HNMe2 adsorbed on Mo(110), with half a layer of O in threefold hollows (2×1), molecular adsorption, coverage 0.89 nm⁻² | r²SCAN+rVV10 | Bader charge on the adsorbate (net, positive for electron loss): 0.12 e | adsorbate-induced work function change: -0.96 eV
polar orthorhombic (Pca21) ZrO2 with Gd on 6.25% of the cation sites and compensating vacancies on 1.56% of the O sites, stress-free, one quasi-random Zr30Gd2O63 cell, uniform polarization reversal through the tetragonal structure | DFT-r2SCAN (remark: the same calculation in r2SCAN+rVV10 missed its lab check; real films switch at far lower fields) | E_c,int from the path's maximum slope, forward direction: 6.1 MV/cm | intrinsic coercive field from the maximum slope of the switching path, backward: 4.4 MV/cm
loss of one F atom from adsorbed CCCHCCF2 to the surface, forming CCCHCCF* and F*, on Al-terminated CuAl2(001) (θ phase) | harmonic transition-state theory on RPBE//rev-vdW-DF2 | log10 of the forward rate coefficient in s⁻¹ at 200 °C: 9.6 | log10 of the forward rate coefficient in s⁻¹ at 300 °C: 10.1 | log10 of the forward rate coefficient in s⁻¹ at 400 °C: 10.5 | log10 of the reverse rate constant in s⁻¹ at 300 °C, per site at unit coverages: -10.4
atomic H adsorbed on chlorinated α-Al2O3(0001), with 5.1 terminal Cl and 5.1 bridging OH per nm², adsorbate surface density 0.73 × 10¹⁸ m⁻² | ωB97M-V//r²SCAN+rVV10 (remark: not checked against measurements) | adsorbate binding energy E_b (more negative = stronger binding): 0.08 eV | adsorption energy with respect to 1/2 H2(g): 2.43 eV
Ni (Fm-3m), interstitial Cl, ferromagnetic, most stable site, Cl next to 6 Ni, Cl taken from HCl with release of H2 | PBEsol on rescaled RPBE geometries (remark: not checked against measurements) | heat of solution without zero-point correction: 5.27 eV | ZPE-corrected solution energy (ZPE from RPBE): 5.29 eV
a-InGaZnO4 at a low density of 5.53 g/cm³, O atom (bonded to 2 In and 1 Zn; 3.81 Å from the defect) at an O vacancy holding one H (charge -1; as H on metal; the missing O was bonded to 2 In, 1 Ga and 1 Zn; nearest metals Zn at 1.6 Å, In at 2.0 Å, In at 2.7 Å, Ga at 3.3 Å and Zn at 3.4 Å) | HSE06 on r²SCAN geometries (remark: such values missed their lab check; a learned potential made the glass; metals trap two of the electrons, and in HSE06 such forms are almost never as stable as charge +1; includes a lasting rearrangement of the glass) | nuclear quadrupole coupling constant C_Q of ¹⁷O: 4.62 MHz
amorphous Ta2O5 with 4.7 OH per nm², reaction Ru(tmm)(CO)3 → Ru(tmm)(CO)2* + CO (Ru(tmm)(CO)3 = tricarbonyl(trimethylenemethane)ruthenium) at a full inhibitor layer of butanethiol (bound by BuSH + OH* → C4H9S* + H2O; 3.1 per nm²), less one molecule per cell,, 1.27 nm² cell, gas at 10 Pa | transition-state theory on HSE06-D3(BJ)//r²SCAN+rVV10 (remark: not checked against measurements; an unconfirmed saddle; one patch of a glass that a learned potential made; the slab has a lower form; with estimated vibrations) | log10 of the rate constant from the adsorbed state in s⁻¹ at 250 °C: -9.1
rupture of the Si–N linkage upon HF2⁻ attack on Si(NH2)F2–N(SiH3)2 (a molecular model of silicon nitride) in aqueous media, associative alternative to the lowest reaction path identified, at 1 M etchant with 3 more explicit waters | ωB97M-V/SMD//B3LYP-D4 (remark: this method missed its lab check; ωB97M-V's Si-N barriers are far below those from measured etch rates) | activation free energy at 25 °C (largest rise from the reactants or any earlier minimum): 73.7 kJ mol⁻¹
Bi solute atom at the [001] symmetric tilt Σ5 (210) grain boundary in face-centred cubic Al, one impurity atom per 0.89 nm² | DFT-PBEsol (remark: only its sign in r2SCAN was checked against measurements) | change in Griffith work of interfacial separation per solute atom (Rice-Wang, negative if embrittling), solute at the energetically preferred site on either fracture surface: -0.91 eV
Si–N bond cleavage by HF together with H3O⁺ in the silicon nitride cluster model Si(NH2)2(OH)-NHSiH3 in aqueous solution, 3 further explicit waters, etchant at 1 mol/L, its parts already together, a second alternative to the lowest path found, associative path | ωB97M-V/SMD//B3LYP-D4 (remark: this method missed its lab check; ωB97M-V's Si-N barriers are far below those from measured etch rates) | activation free energy at 25 °C (largest rise from the reactants or any earlier minimum): 38.7 kJ mol⁻¹
gas-phase reaction BiBr → Bi + Br | ωB97M-V//PBE0-D3(BJ) (remark: not checked against measurements; spin-orbit coupling is treated only roughly) | ΔH_diss(298 K) of the bond: 244.4 kJ mol⁻¹ | Gibbs free energy of reaction at 298 K and 1 bar: 216 kJ mol⁻¹ | Gibbs free energy of reaction at 500 K and 1 bar: 196 kJ mol⁻¹ | Gibbs free energy of reaction at 700 K and 1 bar: 176 kJ mol⁻¹
W (Im-3m, No. 229), Ge replacing W at the peak of the γ-surface path for a 1/2[11-1] displacement on (112) | RPBE on r²SCAN geometries (remark: not checked against measurements) | segregation energy at the site closest to the fault plane (negative = bound): -1.198 eV
aqueous-phase reaction of HF2⁻ with GeF3-GeH3 (Ge cluster model) that breaks the Ge-Ge bond, plus 3 explicit H2O, etchant conc. 1 M, proceeding associatively | r²SCAN-D4/SMD//B3LYP-D4 (remark: this method missed its lab check) | complexation free energy at 25 °C (reactant complex minus separated reactants): 27.2 kJ mol⁻¹ | Gibbs free energy of the first intermediate (adduct) relative to the separated reactants at 25 °C: -9.9 kJ mol⁻¹ | ΔG(TS2, Ge–F formation + H transfer) vs. separated reactants at 25 °C: -1.1 kJ mol⁻¹ | G(INT2, adduct) − G(separated reactants) at 25 °C: -5.6 kJ mol⁻¹ | Gibbs energy of the third transition state relative to the separated reactants (Ge-Ge breaks, 25 °C): 107.2 kJ/mol | Gibbs energy at 25 °C of the third reaction intermediate (bond broken, new group bonded to the center) minus that of the separated reactants: 94.5 kJ mol⁻¹
the reaction 3 Ir(acac)(CO)2(g) + 5/3 Si3H8(g) → Ir3Si5(s) + 3 CH3C(O)CHCCH2(g) + 3/2 CO2(g) + 9/2 CO(g) + 20/3 H2(g) + 3/2 H2O(g), acac: acetylacetonate | CCSD(T) with measured sublimation enthalpies and rev-vdW-DF2's formation energy of the solid | 298 K reaction enthalpy: 0.18 eV
alpha-quartz SiO2 (P3_221, No. 154), N_{O}, charge +1, spin 1, about C1 symmetry, nucleus: O with 2 Si at 1.59 to 1.63 Å, 2.57 Å from the atom with the most spin | DFT-HSE06 (remark: HSE06, which gave the structure, may spread the hole too far) | PAW-sphere p spin population of the atom: 0.043 electrons
O-site-doped InGaZnO4 (R3m, H/(H + O) = 1.56 at.%, N_H = 7.7×10²⁰ cm⁻³), crystal with Ga and Zn in separate layers, periodic array of neutral dopants, site beside 1 Ga and 3 Zn, at the undoped r2SCAN lattice, no spin-orbit coupling | TASK on r²SCAN geometries (remark: the same calculation in HSE06 missed its lab check) | calculated bandgap shift of the undoped host with the same number of added electrons and a uniform compensating background: -0.023 eV | shift of the absorption edge to higher energy in the dopant-free host with the same number of extra electrons in jellium: 0.906 eV | m*_e,opt of the undoped host at matched carrier density with jellium compensation: 0.399 m_0 | unscreened plasma energy E_p of the undoped host with an equal conduction-electron density on a uniform positive background: 1.63 eV